Computed values

Within DFT (r2SCAN), KThCu₂P₂ [P-3m1] is found to have a V_zz at the K nucleus of -2.22 ×10²¹ V/m², a K quadrupolar asymmetry parameter η_Q of 0.00, a K quadrupolar coupling constant C_Q (absolute value) of 3.24 MHz, a K NQR frequency ν_NQR (highest line) of 1.62 MHz, a V_zz at the Th nucleus of 3.21 ×10²¹ V/m² and a Th quadrupolar asymmetry parameter η_Q of 0.00.

SrZnGe [P-6m2] was studied in DFT (r2SCAN), where its partial DOS of Sr 4d states at E_F per eV and Sr atom equals 0.48, its partial DOS of Zn 3d states at E_F per eV and Zn atom equals 0.011, its partial DOS of Ge 4s states at E_F per eV and Ge atom equals 0.006 and its partial DOS of Ge 4p states at E_F per eV and Ge atom equals 0.28.

Within DFT (r2SCAN), Ba2Ag5Al4Ge [Amm2] is found to have a volume per atom of 22 Å^3/atom.

Within DFT (r2SCAN), CoIr₃Ga₄ [I4/mmm] is found to have a N(E_F) with SOC of 0.26 per eV per atom.